Computed values

With PET-OMat-S (machine-learned potential), we obtain for selenium-site sulfur (S_Se) (site 1 of 3) in Ag3PSe4 in No. 31 (substitution level 1/16) a ΔE_sub of -0.15 eV.
With PBEsol, we obtain for zinc-site aluminum (Al_Zn) in ZrAgZn2 in No. 225 (substitution level 1/16) a ΔE_sub of 0.07 eV.
With PBEsol, we obtain for cadmium-site calcium (Ca_Cd) in cubic CdS in No. 216 (substitution level 1/16) a ΔE_sub of -2.40 eV.
With r2SCAN, we obtain for Si substituting for Al (next to 5 Al) in BaRhAl6 in P4/mmm (1 in 24) a ΔE_sub of -0.57 eV.